Simulation summary

- AlN(10-10) with coadsorbed NH2 and H, one on each first-layer Al and N atom, respectively, C atom (bonded to 3 H and Ga; C-Ga 1.98 Å) of intact adsorbed GaMe3, at a coverage of 1.08/nm²: r2SCAN ΔSCF on r2SCAN+rVV10 geometries (remark: its lab check passed, but had no case like this) core-level C 1s binding energy (from the vacuum level of the adsorbate-free surface, calibrated to one measured line) 287.38 eV
- diamond-cubic germanium (space group Fd-3m), pair made of a substitutional C dopant and a substitutional C dopant, μ_tot(q = -2) = 0 μB, μ_tot(q = -3) = 1 μB, q = -2 in a metastable atomic configuration: HSE (remark: the pair isn't bound at some charges; other motions may carry the capture; such barriers missed their lab check, and real ones can be far lower) Marcus capture barrier (hole capture at charge -3) 0.49 eV
- β-silicon carbide, substitutional Cr on the Si site, M_tot = 1 μ_B at q = +1, M_tot = 2 μ_B at q = 0: HSE (remark: such values missed their lab check) emission width at 0 K (electron capture at charge +1) 0.42 eV
- non-crystalline Ga2O3, reaction Ga-O + NH3 → Ga-NH2 + H-O of one molecule with one Ga-O bond, single typical site: bond length 1.88 Å, Ga under attack with 4 O neighbors, departing O with 3 Ga neighbors and angles to the bond of 123° and 136°: PBE0-D3(BJ) on r2SCAN+rVV10 geometries (remark: barely checked against measurements; a learned potential made the glass; other bonds change too; probably about 0.2 eV too low, to judge by coupled cluster on molecules; the search is unsure in glasses with a metal; includes the molecule's move from another atom, where it may react more easily; the attacked bond doesn't fully break) activation barrier (from the molecule's lowest state beside the bond) 1.63 eV
- hydroxylated monoclinic HfO2(001), with 7.6 bridging OH per nm², then modified (added HF: 0.9 per nm²), recoil ejection of HfF from the surface, whole HfF group kicked along the outward surface normal, 6 Hf–O bonds to the surface, group's Hf atom 1.90 Å below the topmost atom, 1.06 nm² cell, 0 K: HSE06 on r2SCAN geometries (remark: not checked against measurements) frozen-atom removal energy (to take neutral HfF far away with every atom frozen) 20.79 eV
- otherwise H-covered diamond(001)-2×1, reaction C2H2(g) → C2H2* (addition to dangling bonds; one C atom bonds to each site) at the two atoms of one dimer (bare C and bare C), 1.01 nm² cell: r2SCAN+rVV10 zero-point correction to the adsorption energy before reaction 0.02 eV, zero-point correction to the reaction energy (from the separated reactants to the product) 0.18 eV
- ordered Hf0.5Zr0.5O2 (space group Pc), pair made of substitutional Si on the Hf site and substitutional Al on the Hf site, polar orthorhombic phase, Hf and Zr in alternate (001) planes, charge -1, C1 symmetry, local vibrational mode: the 3rd highest of 3: r²SCAN (remark: its lab check passed, but had no case like this) harmonic wavenumber 842 cm-1, harmonic wavenumber (³⁰Si in place of ²⁸Si at the defect's Si) 831 cm-1, harmonic wavenumber (¹⁸O in place of ¹⁶O at an O 1.66 Å from the defect's Si) 828 cm-1
- Bi diffusion along the Rh(111)/Ti-terminated TiN(111) coincidence interface, 16:13 surface unit cells, twist angle 13.9°, in-plane strain in TiN of -0.4% and -0.4%: RPBE (remark: the same calculation in r2SCAN missed its lab check; an idealized interface) activation energy including any defect formation (along [-101]) 2.75 eV, activation energy including any defect formation (along [1-21]) 2.75 eV, activation energy in the easiest direction minus the bulk's -0.19 eV, activation energy in the easiest direction minus the bulk's, plus the segregation energy -0.63 eV
- H adatom on Ir(100): transition-state theory on RPBE with r2SCAN+rVV10's prefactor (remark: the same calculation in r2SCAN+rVV10 missed its lab check on barriers; only a scale, as the barrier is under 3 kT) rate per path of hopping in the easiest direction (250 °C) 2e+12 s⁻¹, rate per path of hopping in the easiest direction (400 °C) 3.4e+12 s⁻¹
- all-amorphous HfO2-on-InGaZnO4 stack, O atom (bonded to 1 H at 0.99 Å, 1 Zn at 1.99 Å and 1 In at 2.02 Å; bonded to the added H; 2.1 Å into the amorphous InGaZnO4 from the interface) at Si on Ga's site with added H (charge +2; 2.6 Å into the amorphous InGaZnO4 from the interface) in a stack: PBEsol ΔSCF on HSE06 geometries (remark: atoms' shifts narrowly missed their lab check; one small model of the interface; includes a wider rearrangement of the stack) core-level O 1s binding-energy shift (relative to the mean line inside the amorphous InGaZnO4 without the defect) 0.82 eV, initial-state part of the O 1s shift (relative to the mean line inside the amorphous InGaZnO4 without the defect) 0.16 eV, final-state (screening) part of the O 1s shift (relative to the mean line inside the amorphous InGaZnO4 without the defect) 0.66 eV
- InGaZnO4 (IGZO) (space group P2/m), pair made of substitutional Si on the Ga site and substitutional N on the O site, cation-ordered structure, O site coordinated by 2 Ga + 2 Zn (mean distance 2.03 Å), total magnetic moment 1 μB for q = +3 and 0 μB for q = +2: HISS (remark: the pair isn't bound at some charges; such values missed their lab check) emission width at 0 K (electron capture at charge +3) 0.54 eV
- amorphous InGaO_x (In/Ga = 1/2), O atom (bonded to 3 Ga; 3.98 Å from the defect) at an O vacancy holding two H (charge 0; as two H on metals; the missing O was bonded to 3 Ga; nearest metals Ga at 1.9 Å, Ga at 2.3 Å, Ga at 2.7 Å, Ga at 3.0 Å and Ga at 3.3 Å): HSE06 on r2SCAN geometries (remark: such values missed their lab check; a learned potential made the glass; includes a lasting rearrangement of the glass) quadrupole coupling C_Q of ¹⁷O 4.93 MHz
- chlorine-doped γ-InSe, R3m, with Cl substituting for 6.25% of the Se atoms (1.1×10²¹ /cm³), bulk layered crystal, periodic array of neutral dopants, site bound to 3 In within the top half of its layer (z axis), at the pristine r2SCAN+rVV10 lattice, spin-orbit coupling not included: HSE06 on r2SCAN+rVV10 geometries (remark: not checked against measurements) shift of the valence band edge on doping (aligned at the host's cores) -0.137 eV, spectral weight kept by the valence band edge 93 %, share of the valence band edge on Cl 2.6 %
- amorphous In-Ga-Zn oxide (In:Ga:Zn = 2:1:3), O atom (bonded to 1 In and 3 Zn; 3.86 Å from the defect) at interstitial H (charge -1; as a hydroxyl; nearest metals Zn at 2.6 Å, Zn at 2.6 Å, In at 2.6 Å, In at 2.8 Å and In at 2.8 Å): LAK on r2SCAN geometries (remark: such values missed their lab check; a learned potential made the glass; it may ionize in a larger cell; metals trap two of the electrons, and in HSE06 such forms are almost never as stable as charge +1; includes a lasting rearrangement of the glass) quadrupole coupling C_Q of ¹⁷O 2.43 MHz
- gaseous PdF(hfac)⁺, doublet, cation of: fluoro(hexafluoroacetylacetonato)palladium: B2GP-PLYP-D3(BJ)//ωB97X-D3(BJ) (remark: spin-contaminated) electronic energy of the quartet relative to the doublet 0.40 eV
- zinc-blende Si0.5Ge0.5 (space group F-43m), substitutional Se on the Si site, an ordered alloy, charge +1, spin 1/2, about Td symmetry, nucleus: Ge with 4 Si at 2.40 Å, 7.69 Å from the atom with the most spin, mean of 12 alike: HSE net spin on the atom (in its Voronoi cell) 0.003 electrons, net p spin on the atom (in its PAW sphere) 0.001 electrons